Simulation summary

Calculations on polar orthorhombic (Pca21) HfO2 with Si on 6.25% of the cation sites, with the dopants filling adjacent cation planes in turn, normal to the polar phase's b axis (stress-free, Hf30Si2O64 cell, uniform polarization reversal with the polar and spacer layers swapping roles) with HSE06 on r2SCAN+rVV10 geometries (remark: not checked against measurements) yield a polarization switching barrier of 1.0 meV per formula unit.
With r2SCAN+rVV10, we obtain for vacancy-compensated Ba-doped Pca2₁ HfO2, Ba on 3.12% of cation sites and vacancies on 1.56% of O sites ((001) epitaxial film, biaxial strain of 0%, alloy modelled by one Hf31BaO63 SQS, spatially uniform switching where the spacer layers turn polar and the polar layers turn into spacers) (remark: not checked against measurements) a polarization switching barrier of 64.4 meV per formula unit, a total energy change on polarization reversal with the dopant configuration frozen of 30.5 meV per formula unit and a Psp (half the switching charge along c) of 49.3 μC/cm².